Simulation summary

[HSE06] wurtzite ZnO, (Na_Zn–S_O) defect complex (remark: Na_Zn–S_O(+5) can rearrange into a lower defect; the host may rearrange around Na_Zn–S_O(+5); Na_Zn–S_O(+5) may not be converged; a level of Na_Zn may be missing; the host may rearrange around S_O(+2)): binding energy for EF at the VBM (positive if bound) = 4.34 eV
[PBE0] α-quartz GeO2, (Hf_Ge–V_Ge) defect complex (remark: the host may rearrange around Hf_Ge–v_Ge(+1); v_Ge can rearrange into a lower defect): binding energy for (Hf_Ge–V_Ge)• from Hf_Ge• + V_Ge× (positive if bound) = 2.22 eV
[r²SCAN] HfZrO4 (Pc), (Mg_Hf–W_Hf) defect complex, atomically ordered alloy (remark: some electrons of Mg_Hf–W_Hf(-6) may be the host's own; Mg_Hf–W_Hf(-6) may not be converged; some electrons of W_Hf(-4) may be the host's own): binding energy for (Mg_Hf–W_Hf)′′′′′′ from Mg_Hf′′ + W_Hf′′′′ (positive if bound) = -0.88 eV
[HSE06] alpha-quartz SiO2 (P3221), S on O's site next to interstitial Cu (remark: the host may rearrange around S_O–Cu_i(-1); the host may rearrange around Cu_i(-1)): binding energy for EF at the CBM (positive if bound) = 0.62 eV